Compound; System; Method; Remark; Result
non-crystalline Si3N4 with 4.3 surface NH2 and 4.3 surface NH per square nanometer; "reaction C4H11O3Si* + H* → C4H10 + H2O3Si* at a full inhibitor layer of butyltrihydroxysilane (bound by Si(nBu)(OH)3 + NH2* → SiC4H11O3* + NH3; 3.4 per nm²), lateral cell area: 1.16 nm²"; transition-state theory on optB88-vdW//r2SCAN+rVV10; "r2SCAN+rVV10 missed its lab check on layers' densities and losses; its edge-sharing tetrahedra may be unusually reactive; one patch of a glass that a learned potential made; the slab has a lower form"; "log10 of the net turnover frequency in s⁻¹ at 150 °C, neglecting competing reactions -23.7; log10 of the net turnover frequency in s⁻¹ at 250 °C, neglecting competing reactions -16.9; log10 of the net turnover frequency in s⁻¹ at 350 °C, neglecting competing reactions -12.2; log10 of the net turnover frequency in s⁻¹ at 450 °C, neglecting competing reactions -8.8"
bare Cu(100) following iodine adsorption, 11.8 × 10¹⁴ cm⁻² I added; reaction HI(g) → I(surface) + 1/2 H2(g), lateral cell area of 1.01 nm²; r2SCAN+rVV10; "this method missed its lab check; a rebuilt layer, which a real surface needn't reach"; integral reaction energy at this coverage, averaged from zero coverage -1.22 eV
a-InGaZnO4 (low density, 5.53 g/cc); nearest metal to an H on metal at an O vacancy holding two H (charge 0); r2SCAN; "such values missed their lab check; a learned potential made the glass; some sites include a lasting rearrangement of the glass"; "largest magnitude of the ⁷¹Ga quadrupole coupling constant C_Q over 6 sites where the metal is Ga 24.4 MHz; 1σ spread in the absolute ⁷¹Ga quadrupole coupling constant C_Q across 6 sites where the atom is Ga 6.3 MHz"
intermediate in the aqueous cleavage of the Si-N bond of Si(CH3)3-NHSiH3 (a cluster model of SiCN) by acid hydrolysis with H3O⁺; "3 further explicit waters, etchant at 1 mol/L, associative path; at this point: adduct"; B3LYP-D4/C-PCM; -; "r(Si–N_leaving) 2.129 Å; new Si–O bond length 2.008 Å; angle of the new bond relative to the bond to the leaving group 178 degrees"
gas-phase dissociative electron attachment e⁻ + HfPh(OMe)3 → HfPh(OMe)2 + OCH3⁻; -; ωB97M-V//ωB97X-D3(BJ); not checked against measurements; 0 K thermochemical limit for the reaction 3.88 eV
S impurity in the Σ5 (001) twist GB of bcc Mo; one segregated atom for every 0.99 nm² of boundary; r2SCAN; this method missed its lab check; segregation energy at the most stable site, relative to a substitutional site in bulk Mo (negative = favorable segregation) -2.68 eV
otherwise H-covered Ge(001)-2×1; "reaction GeH3* + H* → GeH2* + H2(g) (elimination from an adsorbed fragment; the group's H leaves with the other site's H) at the two atoms of one dimer (Ge-GeH3 and Ge-H), 2.56 nm² cell"; rev-vdW-DF2//r2SCAN+rVV10; not checked against measurements; E_rxn to the isolated products, best site sampled 0.95 eV
clean (110) surface of GaP; reaction InCl(g) → InCl* (adsorption of a growth species), periodic cell with a 1.25 nm² cross section; r2SCAN+rVV10; its k-points omit Γ, so the gap may be too wide; "highest occupied level of the slab (before adsorption, relative to vacuum) -5.79 eV; lowest unoccupied level of the slab (before adsorption, relative to vacuum) -3.92 eV; highest occupied level of the slab (with the molecule adsorbed, relative to vacuum) -6.23 eV; lowest unoccupied level of the slab (with the molecule adsorbed, relative to vacuum) -4.36 eV"
amorphous HfO2 surface with an OH density of 6.7 nm⁻²; reaction O-H* + WCl5 → O-WCl4* + HCl, 1.19 nm² periodic slab, gas held at 10 Pa; transition-state theory on r2SCAN+rVV10; "this method missed its lab check on sticking probabilities; a higher saddle may lie on the way; includes a rearrangement of the surface; one patch of a glass that a learned potential made; other bonds change too; the saddle may be that of another motion; with estimated vibrations"; "log10 of the net turnover frequency in s⁻¹ at 150 °C, neglecting competing reactions 0.1; log10 of the net turnover frequency in s⁻¹ at 250 °C, neglecting competing reactions 2.7; log10 of the net turnover frequency in s⁻¹ at 350 °C, neglecting competing reactions 3.8; log10 of the net turnover frequency in s⁻¹ at 450 °C, neglecting competing reactions 4.0"
decomposition of surface-bound CH3C(C)C(CH)(CH3)O to surface-bound CH3C(C)C(C)(CH3)O and hydrogen adatom on Ru(0001); -; RPBE//rev-vdW-DF2; -; activation barrier relative to the adsorbed reactant 0.32 eV
Pca2₁ ZrO2 with 6.25% Y on cation sites, compensated by vacancies on 1.56% of O sites; (001) film under -1% biaxial strain, one quasirandom Zr30Y2O63 supercell, lowest of the unconstrained polarization-reversal paths found, 32 f.u. reversed; r2SCAN; not checked against measurements; energy barrier to polarisation reversal, ΔE_b 27.3 meV per formula unit
bare TiN(100); reaction thiophene → C4H3S* + H* (by C-H scission, with the H going to the surface's N), 1.16 nm² cell; RPBE//r2SCAN+rVV10; "r2SCAN+rVV10 missed its lab check on barriers; its electronic state is in doubt"; "activation barrier from the adsorbed state 0.91 eV; TS energy relative to separated reactants 1.28 eV"
hydroxylated alpha-phase Al2O3 (0001) with 15.3 × 10¹⁴ bridging OH groups per cm²; Si atom (bonded to 2 Cl, and to O of the surface) of intact adsorbed SiCl2, coverage 0.73 × 10¹⁴ cm⁻²; r2SCAN ΔSCF on r2SCAN+rVV10 geometries; not checked against measurements; "Si 2p3/2 CLS relative to Si coordinated to 2 Cl in an isolated SiCl2 molecule -3.37 eV; initial-state part of BE(Si 2p3/2) − BE(2p3/2 of Si bonded to 2 Cl in SiCl2 gas) -2.00 eV; electronic relaxation part of the silicon 2p3/2 XPS shift, referenced to Si attached to 2 Cl in SiCl2 vapour -1.37 eV"
amorphous InGaZnO_x (In/Ga/Zn molar ratio 1/3/2); "O atom (bonded to 2 Ga and 1 Zn; 3.54 Å from the defect) at interstitial H (charge +1; as a hydroxyl; nearest metals Ga at 2.5 Å, Zn at 2.6 Å, Zn at 2.6 Å, Zn at 2.7 Å and Zn at 2.7 Å)"; LAK on r2SCAN geometries; "such values missed their lab check; a learned potential made the glass"; ¹⁷O C_Q 4.60 MHz
Mn adatom on free-standing N-doped monovacancy graphene, with the 3 atoms around the C vacancy replaced by N; -; RPBE on r2SCAN+rVV10 geometries; "not checked against measurements; assumes that the spin changes freely; leaving the opening costs more"; permeation barrier across the sheet, referenced to the landing site 2.05 eV
vacant O site near the boundary between non-crystalline HfO2 and non-crystalline Al2O3; 0.9 Å into the amorphous Al2O3 from interface 1, total charge +1, reaction: H in the O vacancy → the vacancy + H on a nearby anion; HSE06; "one path at one site in one model; the products have a lower arrangement; not checked against measurements"; "backward barrier 0.16 eV; energy change of the reaction (products minus reactants) 2.88 eV"
SiF3CH3/MoSi2(10-11) (hexagonal phase, Si termination); -; rev-vdW-DF2; -; "change in zero-point vibrational energy (ZPVE) upon adsorption 0.01 eV; adsorbate net charge from Bader charge analysis -0.06 e; work function shift on adsorption at 1 adsorbate per 1.07 nm² -0.06 eV; highest adsorbate normal-mode frequency (harmonic approximation) 3037 1/cm"
isolated neutral Ru–Ir atom pair; lowest state found, referenced to the free atoms; scalar-relativistic LDA; "not checked against measurements; lacks spin-orbit coupling, which matters here"; "interaction energy ΔE_int at 1.1 Å 140.0 eV; interaction energy ΔE_int at 1.2 Å 81.77 eV; interaction energy ΔE_int at 1.3 Å 46.13 eV; interaction energy ΔE_int at 1.4 Å 24.37 eV; interaction energy ΔE_int at 1.5 Å 11.23 eV; interaction energy ΔE_int at 1.6 Å 3.413 eV"
P42/nmc-phase HfO2 with 6.25% Si cation substitution and uncompensated vacancies on 1.56% of the O sites; σ = 0, single SQS configuration, Hf30Si2O63; LDA; "not checked against measurements; the tetragonal cell is distorted, and is tetragonal only on average"; "shortest axis of the pseudocubic unit cell 4.984 Å; second-longest pseudocubic lattice parameter 4.994 Å; longest pseudocubic axis 5.113 Å"
a-In-Zn-O (cation ratio In:Zn = 1:3); "O atom (neighbours Zn at 1.96 Å (which has 4 O), Zn at 2.01 Å (4 O), Zn at 2.04 Å (4 O), In at 2.27 Å (5 O); 2.68 Å from the defect) at interstitial H (charge 0; as H on metal; nearest metals Zn at 1.7 Å, Zn at 2.1 Å, Zn at 2.8 Å, Zn at 3.0 Å and Zn at 3.1 Å)"; HSE06 on r2SCAN geometries; "a learned potential made the glass; the structure isn't a minimum in HSE06; this form is never the stable one in HSE06"; "isotropic hyperfine interaction constant of the ¹⁷O nucleus -25.2 MHz; principal ¹⁷O hyperfine coupling constant of smallest magnitude -12.7 MHz; ¹⁷O HFC tensor principal value of intermediate magnitude -13.0 MHz; principal ¹⁷O HFCC (largest in magnitude) -49.9 MHz"
Si dangling bond (backed by three O) with added F near the interface of SiO2 on Si(110); within non-crystalline SiO2, 4.3 Å from interface no. 2; HISS; "one site in one model; the site was built around H, so may be tight; a lower structure may be missing; not checked against measurements"; "passivation energy relative to F2 molecules (negative if exothermic) with the Fermi level at Si midgap -6.04 eV; energy change on passivation by HF, giving off 1/2 H2, with the Fermi level at the centre of the silicon band gap (negative if energy is released) -3.00 eV"
SiBr2I2 on Si-terminated HfSi(210) (b < c < a setting); -; rev-vdW-DF2; "an adsorbate has partly split; some starts fell apart, so it may be short-lived"; "shortest Br-Hf distance (adsorbate Br, surface Hf) 2.86 Å; shortest adsorbate-surface Si-Si bond length 2.43 Å; shortest I-Hf distance (adsorbate I, surface Hf) 2.88 Å; longest Br-Si bond length in the adsorbate 2.85 Å; longest Si-I bond length in the adsorbate 3.10 Å"
3C-SiC (F-43m) with Te on 0.926% of the Si sites (4.5×10²⁰ cm⁻³); periodic array of neutral dopants, at the undoped r2SCAN lattice; r2SCAN; not checked against measurements; "mean stress-free linear lattice strain 0.117 %; ratio of linear lattice strain to dopant concentration, ε/N 2.61 Å3; calculated bandgap variation arising from impurity-induced lattice strain alone 0.002 eV"
amorphous InGaZnO_x (In/Ga/Zn molar ratio 4/1/1); "O atom (neighbours Ga at 1.91 Å (which has 5 O), Ga at 2.05 Å (4 O), In at 2.10 Å (5 O), In at 2.24 Å (6 O); 2.73 Å from the defect) at an O vacancy holding one H (charge 0; as H on metal; the missing O was bonded to 3 In and 1 Zn; nearest metals In at 1.9 Å, Ga at 1.9 Å, In at 2.5 Å, In at 3.0 Å and Zn at 3.0 Å)"; HSE06 on r2SCAN geometries; "not checked against measurements; a learned potential made the glass; the structure isn't a minimum in HSE06; it may ionize in a larger cell; this form is never the stable one in HSE06"; "isotropic hyperfine interaction constant of the ¹⁷O nucleus -29.8 MHz; principal ¹⁷O hyperfine coupling constant of smallest magnitude -22.7 MHz; ¹⁷O HFC tensor principal value of intermediate magnitude -22.8 MHz; principal ¹⁷O HFCC (largest in magnitude) -44.0 MHz"